Calculated properties

PBEsol predicts that AgCu3 (001) (Imma) (film thickness 14.7 Å) has a work function Φ of 4.6 eV.
r²SCAN gives RhCo4Pt3 (010) (C2/m) (film thickness 6.6 Å) a work function Φ of 4.7 eV.